r2SCAN gives the (0 1 0) surface of monoclinic ZnAl2SiN4 in No. 8 a surface energy of 2.41 J/m2.